Calculated properties

4H-silicon carbide, Pd_Si center, 4H polytype, charge -2, spin 1, on the hexagonal site of Si, about C3v symmetry, nucleus: Pd with 4 C at 2.09 to 2.14 Å, part of the defect and with the most spin; DD-PBE0 on HSE06 geometries (remark: transition-metal guests' couplings missed their lab check; the ground state is unsure; the orbital term is left out, and may be large); dipolar ¹⁰⁵Pd hyperfine coupling constant T (A∥ = A_iso + 2T): 15.6 MHz
rutile tin dioxide, Pd_Sn center, charge +1, spin 1/2, about C2v symmetry, nucleus: Pd with 6 O at 1.95 to 2.00 Å, part of the defect, 1.95 Å from the atom with the most spin; r2SCAN on HSE06 geometries (remark: transition-metal guests' couplings missed their lab check; the orbital term is left out, and may be large); dipolar ¹⁰⁵Pd hyperfine coupling constant T (A∥ = A_iso + 2T): 14.9 MHz